First-principles data

According to PBEsol, the (101̄1) facet of AcSi₂ (space group P6/mmm) has a surface energy per unit area of 0.78 J/m^2.
At the r2SCAN level, the (0001) facet of zinc orthoperiodate (space group P312) shows a surface energy per unit area of 0.39 J/m^2.
At the r2SCAN level, NaAcN₂H₂ (space group C2/m) shows a net magnetization of 0.00 μ_B/atom.
According to r2SCAN+U, Cu₃GeNb₃O₁₁ (space group R3̄c) has a ΔH_f of -2.19 eV per atom.
According to r2SCAN+rVV10, Zn₂₃TiSe₂₄ (space group P3m1) (remark: the magnetic order is undecided) has a net magnetization of 0.04 μ_B/atom.
At the r2SCAN+D4 level, YCuTe₂ (space group P3̄m1) shows a V/N of 28.6 Å³ per atom.
According to r2SCAN, the neutral point defect V_{O} in orthorhombic aluminum molybdate has a change in net magnetic moment per vacancy of 0.00 μB.
At the r2SCAN level, the (100) facet of NiPd₄Al (space group Cmmm) shows a surface energy per unit area of 1.73 J/m^2.
At the r2SCAN level, Ta₄Rh₉Pt₇ (space group Pmm2) shows a V/N of 14.8 Å³ per atom.
According to r2SCAN, Sc₃In(SH)₄S₄ (space group P3m1) has a V/N of 19.3 Å³ per atom.
At the r2SCAN level, the (112) facet of Sc₂Fe₃Co (space group Cmcm) shows an electron work function of 3.38 eV.
At the r2SCAN+rVV10 level, the (103) facet of BiZnO₂F (space group P4mm) shows a surface energy per unit area of 0.90 J/m^2.
At the r2SCAN level, the (010) facet of Ta₂W₂Co₂PbSn (space group Cmcm) shows a surface energy per unit area of 0.12 J/m^2.
According to r2SCAN+U, W₇PoO₂₄ (space group P1̄) (element: O) has an O vacancy formation energy E_vac at the surface of -0.28 eV.
At the r2SCAN+rVV10 level, BaAg₂TiS₄ (space group I222) shows a net magnetization of 0.00 μ_B/atom.
At the HSE06 level, cesium magnesium iodide (space group P6₃/mmc) shows a calculated band gap E_g of 4.05 eV. Experiment gives it a band gap of 4.8 eV (CsNiCl3 type, approximate value).
According to HSE06, ThTaN3 (space group Pm-3m) has a calculated band gap E_g of 0.90 eV.
According to r2SCAN, the (111) facet of KSbO3-type La₃Ir₃O₁₁ has a surface energy per unit area of 1.39 J/m^2.
According to r2SCAN, Ta₄Ru (space group I4/m) has a shear elastic modulus of 82 GPa and a Young's modulus of 221 GPa.
According to r2SCAN+rVV10, Cu₂InGaTe₂Se₂ (space group C2) has a V/N of 25.6 Å³ per atom.
According to r2SCAN, Ca₃LaFe₈As₈ (space group P4/mmm) has a V/N of 18.7 Å³ per atom.
At the the study of a defect in HSE06 (with r2SCAN+rVV10's lattice and size correction) level, F on O's site in ZrSnO3 (space group R-3) shows an acceptor transition level of the defect above the valence band maximum (HSE06) of 2.95 eV, a depth of the deepest CTL from the closest band edge (HSE06 hybrid functional) of 0.86 eV and an E_C − E_D of the dopant (HSE06) of 0.86 eV.
According to r2SCAN, Ti2Ru2PtTe (space group I4/mmm) has a ρ of 8.95 g/cc, an E_hull (compound itself excluded from the hull) of 200 meV atom⁻¹, a cohesive energy E_c of 5.55 eV per atom and a DOS(E_F) of 0.52 per eV per atom.
According to r2SCAN, the (0001) facet of Ga₁₂Al₁₁ReN₂₄ (space group R3) (remark: may be polar) has a surface energy per unit area of 2.04 J/m^2.